DFT results

When Cl4 S1 W1 (P-1) is calculated with r2SCAN+rVV10, the calculated VBM–CBM gap is 2.0 eV.
When Al1 Ge1 Se1 (P-3m1) is calculated with HSE06+D3, the ΔHf is -0.5 eV/atom.
We ran r2SCAN+D3 on Ba1 N2 (I4/mmm) and found that its spectral width of the transparent region above the lowest plasmon frequency is 0.40 eV, its bandwidth of hyperbolic dispersion is 0.25 eV, its C* value in CIELAB colour space is 34, its color coordinate L* is 95, its a* (redness/greenness) is -11 and its CIELAB b* is 33.
When B2TeSe4 (I4/m) is calculated with r2SCAN, of the electrons alone, at long wavelengths, the birefringence δ is 0.688 and the RI is 3.132.
We ran DD-r2SCANH with spin-orbit coupling on TlTeO2F (Cm) and found that its calculated VBM–CBM gap is 3.8 eV.
When Ca1 H1 N1 (P4/nmm) is calculated with rev-vdW-DF2, the mean atomic volume is 13 Å³/atom.
We ran r2SCAN on Ca1 Ga2 Pt1 (Cmcm) and found that its D_calc is 8.17 g/cm3, its decomposition energy (negative if stable) is -9 meV/atom, its E_coh is 4.21 eV/atom and its electronic density of states at the Fermi level N(EF) is 0.42 per eV per atom.
When Ba1 Ce1 N2 (P6_3/mmc) is calculated with the Wannier-Mott model (on r2SCAN's masses and permittivity), the Wannier-Mott exciton radius is 12.8 angstrom and the exciton binding energy in the hydrogenic Wannier model is 0.059 eV.
We ran Boltzmann equation in r2SCAN on half-Heusler DyPdSb (temperature: 300) and found that its Tr(κL)/3 (r2SCAN, T = 300 K) is 6.89 W/m·K, its lowest principal lattice thermal conductivity at 300 K from the phonon Boltzmann equation with r2SCAN force constants is 6.89 W/m·K, its anisotropy factor κ_lat(max)/κ_lat(min) at T = 300 K from the BTE with the r2SCAN meta-GGA is 1.00, its average phonon linewidth-to-frequency ratio at 300 K from the Boltzmann transport equation with r2SCAN is 0.8 % and its r2SCAN BTE coherent share of κ_lat at 300 K is 1 %.
When ReAl (P4/nmm) is calculated with phonons alone in r2SCAN, at 300 K, the electron MFP at 300 K from r²SCAN is 14.6 nm.
When Be1 F4 Na2 (Fddd) is calculated with r2SCAN, the D_calc is 2.64 g/cm3, the decomposition energy (negative if stable) is 6 meV/atom and the E_coh is 4.60 eV/atom. In the lab, Be1 F4 Na2 (orthorhombic, Pnma) shows a density of 2.47 g/cm³ (298 K).
We ran r2SCAN on Al1 Mo3 Si5 (C2) and found that its ΔHf is -0.5 eV/atom.
We ran r2SCAN+rVV10 on TbBi (Fm-3m) (remark: 4f moments left out) and found that its magnetization M is 0.0 Bohr magnetons per atom.
We ran r2SCAN on Ag1 Ge1 Mg1 (P4/nmm) and found that its mean atomic volume is 19 Å³/atom.
When BaAgCuGeSe4 (I-4) is calculated with r2SCAN, the ΔHf is -0.8 eV/atom.
We ran r2SCAN, from the optical spectrum on Cu2 Na1 S2 (R3m) (wavelength: 633, thickness: 10) and found that its ħω_p (Drude) is 3.35 eV.